Simulation summary

formula & symmetry & method & remark & result \\
\hline
trigonal Al$_3$In$_3$Sb$_5$As & P3m1, trigonal & PET-OMAD-S (machine-learned potential) & - & bulk modulus 47 GPa \\
orthorhombic AgMn$_3$Ca$_2$Ge$_4$ & C222, orthorhombic & DFT (PBEsol) & doubtful & density of electronic states g(E) within roughly 0.4 eV on either side of the Fermi level 0.544 states/eV per atom; spin polarisation near the Fermi level 3.16 %; maximum site-projected spin moment 3.055 Bohr magnetons; formation energy referenced to the I4/mmm phases of CaAg$_2$Ge$_2$ and CaMn$_2$Ge$_2$ 27.12 meV per atom \\